With PySCF (B3LYP, small basis), we obtain for HF with O=C(O)CC(F)(F)F at 230 °C and 15000 Pa (remark: the pressure is the additive's, beside 1,000 Pa of HF) a helper's saddle energy on nitride of -0.35 eV, a helper's share of the nitride's rate of 0.62, a helper's saddle energy on oxide of 0.05 eV and a log10 of the selectivity for nitride of 2.35.

Calculations on SnS doped to 10^19.85 cm⁻³ with sodium and grown at 450 °C with the anion chemical potential a fraction 0.7 of the way from the anion-poor to the anion-rich limit with our DFT code (r2SCAN) yield a log10 of the holes per cm³ of 19.93, a log10 of the compensating charge per cm³ of 13.88, a log10 of the solubility per cm³ of 20.41 and a supersaturation of -0.208 eV.

With HSE, we obtain for Ba$_2$P$_2$Zn (Ibam) a calculated least direct gap of 1.40 eV.

Calculations on CsNa$_3$O$_2$ (C2/m) with r²SCAN yield a net magnetic moment of 0.00 μB per atom.

Calculations on the (010) surface plane of NdNiAl2 (Cmcm, no. 63) with RPBE yield an adsorption energy of N by RPBE of -1.14 eV.

With PET-MAD corrected by r2SCAN, by classical dynamics, we obtain for BaH$_3$Na (R$\bar{3}$c) (element: H, temperature: 600, vacancies: 0) an activation energy of H's diffusion in the perfect crystal, in dynamics under a potential corrected by DFT of 1.44 eV.

With VASP (PBEsol with hybrid band edges), we obtain for beryllium-doped BP with a dopant concentration of 10^18.1 cm⁻³, annealed at 700 °C after growth at 1100 °C, an anion share of 0.3 and a hydrogen partial pressure of 10^−1 bar a log10 of the holes per cm³ of 17.87, an acceptor level of 0.0792 eV, a log10 of the solubility per cm³ of 19.11 and a supersaturation of -0.530 eV.

With r2SCAN+rVV10, we obtain for BaAu2 (P6/mmm) a density of 10.66 g/cm³, a cohesive energy of 4.06 eV/atom and a states at Fermi level of 0.28 per eV per atom.

Calculations on hexagonal BN with DD-r2SCANH yield an excess of the least direct gap over the band gap by DD-r2SCANH of 0.53 eV.

Calculations on FMg$_5$NaO$_5$ (P4/mmm) with r²SCAN yield a formation energy of -2.91 eV per atom.

Calculations on Au3InBi (Cc) with r2SCAN+rVV10 yield a calculated band gap of 0.00 eV.

Calculations on L21 CuRh$_2$Sn with GGA-PBE yield a density of 10.74 g/cm³, an energy above competing phases of -74 meV/atom, a cohesive energy of 4.87 eV/atom and a states at Fermi level of 0.43 per eV per atom.